Calculated properties

ωB97M-V//r2SCAN+rVV10 run on solid ZrF₄ (C2/c), etch reaction ZrF4(s) + 2 Hacac(g) → ZrF2(acac)2(g) + 2 HF(g) (remark: only r2SCAN+rVV10 has a lab check's verdict) finished: overall energy of reaction per atom etched = 2.02 eV
r²SCAN run on anatase (TiO₂), complex of H in an interstitial position and F substituting for O, charge +2, C1 but nearly Cs symmetry (remark: the defect's name may not fit its relaxed structure) finished: H-O bond distance at the defect site = 0.976 Å, H···O distance from the defect H atom to the nearest acceptor it points toward = 2.131 Å, average distance between the defect F atom and 2 neighboring Ti atoms = 2.071 Å, net μ_spin = 0 μ_B
rev-vdW-DF2 run on Si(CH₃)(CHCH₂)(ads) → SiCH₃(ads) + CH₂CH(ads) on Cu(111) (remark: not checked against measurements) finished: reaction energy for separately adsorbed reactants and products = 0.65 eV
r2SCAN+rVV10 run on Cu2O(100) with 5.6 bridging OH per nm² (a model of copper's native oxide), reaction O-H* + Ti(NMe2)4 → O-Ti(NMe2)3* + HNMe2 (Ti(NMe2)4 = tetrakis(dimethylamido)titanium), 1.43 nm² cell finished: Ti-O distance of the bond formed in the reaction, in the product geometry = 1.83 Å
r2SCAN+rVV10 run on bond-switching model of amorphous SiO₂ at normal density, one CH4 molecule, at one cell's bottleneck, in a ring of 7 Si and 7 O atoms, centred 2.22 Å from the nearest atom of the undisturbed glass, closest contact H to O 2.11 Å (remark: the glass is a bond-switching model) finished: diffusion jump length λ = 5.6 Å, maximum displacement of any glass atom between the initial and final states of the hop = 0.1 Å, migration energy Em for that individual jump from its shallower side, computed with coarser settings = 1.88 eV, barrier height of that single hop above the lower of its two minima, at coarser numerical settings = 2.06 eV
HSE06 on r2SCAN geometries run on a-In–Ga–Zn–O with cation ratio In:Ga:Zn = 2:1:2, Zn atom (bonded to 5 O; 2.63 Å from the defect) at interstitial H (charge -1; as a hydroxyl; nearest metals Zn at 2.5 Å, In at 2.6 Å, Ga at 2.6 Å, Zn at 2.6 Å and Zn at 2.7 Å) (remark: such values missed their lab check; a learned potential made the glass; it may ionize in a larger cell; metals trap two of the electrons, and in HSE06 such forms are almost never as stable as charge +1; the sign means little, as η is near 1) finished: zinc-67 quadrupolar coupling C_Q = -18.3 MHz
r2SCAN ΔSCF run on amorphous InGaZnO4, O atom (neighbours Zn at 1.92 Å (which has 4 O), Zn at 2.03 Å (4 O), In at 2.17 Å (6 O), In at 2.23 Å (6 O); 2.58 Å from the defect) at an O vacancy holding one H (charge +1; as H on metal; the missing O was bonded to 1 Ga and 2 Zn; nearest metals Ga at 1.7 Å, Zn at 2.2 Å, Zn at 2.3 Å, Ga at 3.2 Å and Ga at 3.4 Å) (remark: not checked against measurements; a learned potential made the glass; without the cell's charged background, about 0.2 eV higher per unit of positive charge) finished: ΔEB(O 1s) with respect to the pristine-film O average = -0.07 eV
scalar-relativistic Hartree-Fock run on pair of neutral Ti and Zn atoms in vacuum, lowest electronic state found, relative to the separate atoms (remark: not checked against measurements) finished: interaction energy at a separation of 0.5 Å = 1151.5 eV, interaction energy at a separation of 0.6 Å = 605.5 eV, interaction energy at a separation of 0.7 Å = 346.8 eV, interaction energy at a separation of 0.8 Å = 213.4 eV, interaction energy at a separation of 0.9 Å = 137.1 eV, interaction energy at a separation of 1 Å = 89.91 eV
LAK on r2SCAN geometries run on amorphous indium zinc oxide with an atomic In:Zn ratio of 1:2, In atom (bonded to 5 O; 3.26 Å from the defect) at interstitial H (charge -1; as H on metal; nearest metals Zn at 1.6 Å, In at 2.0 Å, Zn at 2.3 Å, Zn at 2.8 Å and In at 3.3 Å) (remark: such values missed their lab check, which had only other elements; a learned potential made the glass; usually not the lowest form at this charge) finished: ¹¹⁵In quadrupolar coupling constant C_Q = 94 MHz
binary-encounter-Bethe (BEB) theory on Hartree-Fock orbitals with an ωB97M-V threshold run on gaseous ReOBr, name: bromooxorhenium (remark: not checked against measurements; Hartree-Fock's electronic state may differ from DFT's) finished: total electron ionization (EI) cross-section maximum = 9.71 Å², E(σ_max) for electron-impact ionization = 74 eV
r²SCAN run on TiN(111)/m-HfO₂(001)/TiN(111) stack, Hf atom (bonded to 7 O at 2.00 to 2.37 Å; 5.4 Å into the monoclinic HfO2(001) from the electrode's outer plane) in a stack (remark: one small model of the interface) finished: Bader atomic charge QB(Hf) in the electronic ground state = 2.72 e
r2SCAN ΔSCF on r2SCAN+rVV10 geometries run on half-monolayer (2×1) phase of O in triply coordinated sites on Mo(110), C atom (bonded to 3 H and C) of intact adsorbed RuCpEt(CO)2, coverage 0.89 per nm² (remark: not checked against measurements) finished: core-level C 1s binding-energy shift (relative to C bonded to 3 H and C in gaseous RuCpEt(CO)2, after adding the adsorbate-free surface's work function) = -0.77 eV, initial-state part of the C 1s shift (relative to C bonded to 3 H and C in gaseous RuCpEt(CO)2, after adding the adsorbate-free surface's work function) = 0.78 eV, final-state (screening) part of the C 1s shift (relative to C bonded to 3 H and C in gaseous RuCpEt(CO)2, after adding the adsorbate-free surface's work function) = -1.55 eV
LAK on r2SCAN geometries run on a-In–Ga–Zn–O with cation ratio In:Ga:Zn = 1:3:2, Zn atom (neighbours O at 1.97, 1.97, 2.01 and 2.10 Å; nearest metal Ga at 3.11 Å; 3.7 Å from the defect) at an O vacancy holding one H (charge 0; as H on metal; the missing O was bonded to 2 Ga and 1 Zn; nearest metals Zn at 1.4 Å, Ga at 1.9 Å, Ga at 2.3 Å, Zn at 3.1 Å and Zn at 3.7 Å) (remark: not checked against measurements; a learned potential made the glass; the isotropic part lacks core polarization; this form is never the stable one in HSE06) finished: Fermi contact term a_iso for ⁶⁷Zn = 12.7 MHz, smallest-magnitude ⁶⁷Zn A-tensor principal component = 11.7 MHz, zinc-67 principal hyperfine parameter A of intermediate magnitude = 11.8 MHz, ⁶⁷Zn hyperfine principal value (largest in magnitude) = 14.7 MHz
rev-vdW-DF2 on r2SCAN+rVV10 geometries run on one Fe atom on free-standing monolayer 1H-MoSe2 with two Se vacancies, one in each face and as close as they can be (remark: not checked against measurements; assumes that the spin changes freely; leaving the opening costs more) finished: barrier to cross the sheet from its landing position = 1.27 eV
HSE06 on r2SCAN geometries run on amorphous indium gallium oxide with an atomic In:Ga ratio of 3:1, O atom (neighbours In at 2.07 Å (which has 6 O), In at 2.10 Å (6 O), In at 2.10 Å (5 O); 2.62 Å from the defect) at interstitial H (charge -1; as H on metal; nearest metals In at 1.8 Å, In at 2.1 Å, In at 3.1 Å, In at 3.5 Å and In at 3.7 Å) (remark: such values missed their lab check; a learned potential made the glass; usually not the lowest form at this charge) finished: ¹⁷O quadrupole coupling C_Q (eQV_zz/h) = 5.98 MHz, EFG asymmetry parameter η = 0.24
r2SCAN-D4//ωB97X-D3(BJ) run on gas-phase dissociation Si(NMe2)(OEt) → Si(OEt) + NMe2 (remark: not checked against measurements) finished: BDE(0 K) = 3.72 eV
PBE0-D3(BJ) on r2SCAN+rVV10 geometries run on amorphous SiO2 with one OH group to six Si (modelled as Si36O75H6), reaction Si-OH + HCl → Si-Cl + H2O of one molecule with one Si-OH bond, at one 1.62 Å bond picked for a low product, with the attacked Si bonded to 4 O, and the leaving O to 1 H and 1 Si at an angle of 124° to the bond (remark: not checked against measurements; the glass is a bond-switching model) finished: pre-reactive complex energy relative to the separated reactants (free molecule and empty glass) = -0.23 eV
r2SCAN-D4//ωB97X-D3(BJ) run on gas-phase reaction MoOF4 + SiH3NHSiH3 → Mo(N(SiH3)2)(OH)F4, second reactant: a molecular model of an imide bridge; surface modeled: silicon nitride (remark: not checked against measurements) finished: ΔH of reaction at 298 K = 37.3 kJ/mol
HSE06 on r2SCAN geometries run on amorphous gallium zinc oxide with an atomic Ga:Zn ratio of 1:1, O atom (neighbours Ga at 1.93 Å (which has 3 O), Zn at 1.96 Å (3 O), Zn at 2.01 Å (4 O), Zn at 2.18 Å (6 O); 2.59 Å from the defect) at an O vacancy holding one H (charge 0; as H on metal; the missing O was bonded to 2 Ga and 2 Zn; nearest metals Ga at 1.8 Å, Ga at 1.8 Å, Zn at 2.3 Å, Zn at 2.3 Å and Zn at 3.5 Å) (remark: not checked against measurements; a learned potential made the glass; this form is never the stable one in HSE06) finished: Fermi contact coupling A_iso of ¹⁷O = -74.2 MHz, smallest-magnitude ¹⁷O A-tensor principal component = -61.5 MHz, ¹⁷O hyperfine tensor eigenvalue of second-largest magnitude = -62.3 MHz, ¹⁷O HFC tensor principal value of greatest magnitude = -98.7 MHz
ωB97M-V//ωB97X-D3(BJ) run on gaseous IrCp(OH2), name: aqua(cyclopentadienyl)iridium (remark: a ground state's spin is unsure) finished: Ir 5d AO contribution to the ionized MO (vertical ionization) = 51 %, C 2p AO contribution to the ionized MO (vertical ionization) = 43 %, share of the vertical-ionization hole orbital not accounted for by the isolated atoms' occupied shells = 5 %, r_rms (ionized orbital, vertical ionization) = 1.8 Å
DD-r2SCAN run on wurtzite AlN (P63mc), Si on N's site, net spin 2 μB at charge +3 and 3 μB at charge +2 (remark: one charge is never the lowest (negative U); the spin is unsure; such values missed their lab check) finished: vertical emission energy for radiative electron capture at charge state +3 = 2.43 eV, vertical photoionization energy for electron emission from charge state +2 = 6.41 eV, vertical emission energy for radiative hole capture at charge state +2 = 0.24 eV, vertical photoionization energy for hole emission from charge state +3 = 4.22 eV
LC-ωPBE-D3(BJ)/SMD//B3LYP-D4 with no outer waters run on the aqueous conversion of [Ge(C2H3O2)(OH)3(H2O)] (trigonal bipyramidal, singlet, ligand bound by 1 carboxyl O) to [Ge(C2H3O2)(OH)3] (tetrahedral, singlet, ligand bound by 1 carboxyl O), balanced by liquid water; ligand, in any protonation state: acetate (remark: not checked against measurements) finished: standard-state Gibbs free energy change (25 °C) = -21.3 kJ/mol
LDA on PBEsol geometries run on amorphous Rh₃₅Al₆₅ (a-Rh₃₅Al₆₅), melt-quenched (remark: a learned potential made the glass) finished: density of states at the Fermi energy N(EF) = 0.31 states/(eV atom)
scalar-relativistic LDA run on pair of neutral N and Hf atoms in vacuum, lowest electronic state found, relative to the separate atoms (remark: not checked against measurements; lacks spin-orbit coupling, which matters here) finished: interaction energy at a separation of 0.8 Å = 128.0 eV, interaction energy at a separation of 0.9 Å = 71.12 eV, interaction energy at a separation of 1 Å = 38.15 eV, interaction energy at a separation of 1.1 Å = 19.02 eV, interaction energy at a separation of 1.2 Å = 7.585 eV, interaction energy at a separation of 1.3 Å = 0.614 eV
r²SCAN run on bulk InP (F-43m) in which Be substitutes for 6.25% of the In (N_Be = 1.2×10²¹ cm⁻³), periodic array of neutral dopants, at the undoped r2SCAN+rVV10 lattice, no spin-orbit coupling (remark: not checked against measurements) finished: impurity scattering potential for holes (rms matrix element times cell volume) at q = 0.76 Å⁻¹ and 0.25 eV from the valence band edge = 4 eV Å³
PBE0-D3(BJ)//ωB97X-D3(BJ) run on the gas-phase dissociative electron attachment e⁻ + NiCp(OH) → Ni(OH) + Cp⁻ (remark: not checked against measurements) finished: reaction threshold energy from thermochemistry at 0 K = 1.75 eV
HSE run on defect complex of an oxygen vacancy and an added sulfur atom near the a-Al₂O₃/a-InGaZn₄O₇ heterointerface, 0.2 Å into the amorphous Al2O3 from interface 1 (remark: one site in one model; a nearby site is lower; a lower state of another sort isn't counted; a lower structure may be missing; includes a wider rearrangement of the stack; not checked against measurements) finished: E_bind of S (isolated-atom reference, positive = stable against loss of the atom), EF at the amorphous InGaZn₄O₇ VBM = 4.56 eV
optB88-vdW//rev-vdW-DF2 run on reaction Al(C2H5)2(EtCp)* → Al(C2H5)2* + (EtCp)* on Al/Ni-terminated NiAl(110) (remark: this method puts whole depositions too far uphill; a bond is so stretched that an adsorbate may be little more than its pieces) finished: reaction energy for separately adsorbed reactants and products = -0.23 eV
r2SCAN+rVV10 run on TiN(100) (clean surface), reaction Ru(EtCp)2 → C14H17Ru* + H* (by C-H scission, on the surface's metal atoms; Ru(EtCp)2 = bis(ethylcyclopentadienyl)ruthenium) at a full inhibitor layer of ethanol (bound by EtOH → C2H5O* + ½ H2; 6.7 per nm²), 1.78 nm² cell (remark: not checked against measurements; other bonds change too) finished: reaction energy to the adsorbed products, relative to the separated reactants = 1.69 eV
scalar-relativistic r2SCAN run on an isolated pair of neutral V and Br atoms, lowest electronic state found, spin-unrestricted finished: spin-squared expectation value ⟨S²⟩ at 2 Å = 6.02
HSE run on monoclinic HfO2 (P21/c), Pd on Hf's site, net spin 0 μB at charge 0 and 1 μB at charge -1 (remark: such barriers missed their lab check, and real ones can be far lower) finished: Marcus activation energy for electron capture by the defect in charge state 0 = 0.97 eV
CCSD(T)//ωB97X-D3(BJ) run on O-loss channel forming InBr⁻ in DEA to gaseous InOBr (remark: not checked against measurements) finished: reaction threshold energy from thermochemistry at 0 K = 1.75 eV